Computed values

formula & system & method & remark & I_IR per cell (E ⊥ surface) [km/mol] \\
\hline
amorphous SiO2 with 4.1 OH per nm² & band of the O-H stretch of hydrogen-bonded OH bonded to Si (one mode per cell) at the reacting site before the step O-H* + O-Ru(C5H5)* → (O)2Ru* + CpH (earlier: RuCp2 binds at O-H and loses Cp as CpH), 1.5 nm² cell & DFT (PBEsol) & not checked against measurements; one small patch, and a learned potential made the glass & 11 \\